First-principles data

Crystal & Space group & System & expt. & Functional & Remark & Energy of formation [eV per atom] \\
\hline
tetragonal Mn$_4$LaPrSi$_4$ & P4/mmm, No. 123 & - & - & DFT-PBE & - & -0.5 \\
trigonal Sc$_2$GeSb$_2$Te$_7$ & P-3m1, No. 164 & - & - & vdW-DF-C09 & - & -0.6 \\
trigonal Al$_3$PAs$_2$ & P3m1, No. 156 & - & - & PET-OMAD-S (machine-learned potential) & - & -0.5 \\
trigonal Hg$_4$SeTe$_3$ & P3m1, No. 156 & - & - & DFT-PBE & - & -0.2 \\
trigonal MgBa$_2$Br$_6$ & P-3m1, No. 164 & - & - & DFT-PBE & - & -2.0 \\
monoclinic Al$_2$B$_3$N$_4$As & Cm, No. 8 & - & - & DFT (LDA) & doubtful: it includes the strain energy of another functional's geometry & -1.0 \\
eta-Cu2In & P63/mmc & - & formation enthalpy = -24 kJ/mol (η) & WC & - & 0.1 \\
monoclinic Cu$_3$CsS$_2$ & C2/m, No. 12 & - & - & PBEsol+D3(BJ) & - & -0.6 \\
trigonal Ge$_2$InGaTe$_5$ & P3m1, No. 156 & - & - & rev-vdW-DF2 & - & -0.1 \\
SrBiFeMnO6 & R3 & - & - & DFT-PBE & - & -1.7 \\
tetragonal MgHg$_4$SeTe$_4$ & I-4, No. 82 & - & - & DFT-PBEsol & - & -0.3 \\
trigonal Sc$_2$CS & P3m1, No. 156 & - & - & PET-OMAD-S (machine-learned potential) & - & -0.9 \\
Sn3S4Se2 & C2/m & C2/m order with 39% unlike pairs & - & SevenNet-0 (machine-learned potential) & doubtful: it includes the strain energy of another functional's geometry & -0.4 \\
tetragonal Pd$_2$SrPAs & P4mm, No. 99 & - & - & DFT-r2SCAN & doubtful: it includes the strain energy of another functional's geometry & -0.8 \\
AlGa2N3 & Cc & - & - & SevenNet-l3i5 (machine-learned potential) & - & -0.8 \\
hexagonal Sc$_2$MgSiO$_6$ & P-6m2, No. 187 & - & - & vdW-DF-C09 & - & -3.2 \\